- monoclinic Cs₃Sb₂ (space group C2/c): r2SCAN+rVV10 Sb magnetic moment 0.15 Bohr magnetons
- monoclinic TlIn₂CrCl₆ (space group P2₁/c): r2SCAN+U+rVV10 Cr magnetic moment 2.74 Bohr magnetons
- rhombohedral FeV₃S₆ (space group R3̄): r²SCAN Fe magnetic moment -3.50 Bohr magnetons, S magnetic moment -0.12 Bohr magnetons
- rhombohedral VMn₅Si₂ (space group R3̄m): r²SCAN V magnetic moment 0.58 Bohr magnetons, Si magnetic moment 0.05 Bohr magnetons